Calculated properties

| Formula | Symmetry | System | Theory | Remark | Conduction-band effective mass [mₑ] |
|---|---|---|---|---|---|
| monoclinic Cu2HgS2SeSiTe | Cm | uniaxial strain ∥ [001]: +2% | r2SCAN meta-GGA | doubtful | 0.15 |
| monoclinic Cd4Mg2SSe4Te | Cm | - | M06-SX | - | 0.15 |
| Ti2P2O9 | P21/c | -1.6% uniaxial strain along [010] | HSE06 hybrid DFT | doubtful | 5.24 |
| trigonal S2Sc2Se3Zn2 | P-3m1 | - | SCAN+rVV10 | - | 0.53 |
| Cd2GeSiN4 | I-42m | - | r2SCAN meta-GGA | - | 0.17 |
| Na4AuI5 | R-3m | - | DFT (PBEsol) | doubtful | 0.30 |
| SrAl2ZrO6 | R32 | on the lattice of BaAl2ZrO6 | DFT (PBEsol) | - | 1.10 |
| Al2NbVO8 | Pmma | +2.4% biaxial strain in the (001) plane, other dimensions held | r2SCAN meta-GGA | doubtful | 4.33 |
| triclinic C10H12P2O4 | P-1 | P = 0.5 GPa | r²SCAN+D3(BJ) | - | 1.47 |
| Sn3GeO8 | Pmmm | +0.5% biaxial strain in the (010) plane | mBJ | - | 0.26 |
| tetragonal CuLaOTe | P4/nmm | - | r2SCAN meta-GGA | - | 0.45 |
| monoclinic Cd4Se3Te3Zn2 | Cm | - | DFT (PBEsol) | - | 0.06 |
| Mg2Cd3S3Se2 | R3m | - | r2SCAN meta-GGA | - | 0.19 |
| monoclinic F5GaMg | C2/c | (100) in-plane biaxial strain of -3.6% | DFT (PBEsol) | - | 0.56 |
| tetragonal AlIn2N4Y | P4/mmm | - | r2SCAN meta-GGA | - | 0.10 |
| rhombohedral Al7As3P2Sb2 | R3m | - | DFT (PBEsol) | - | 0.34 |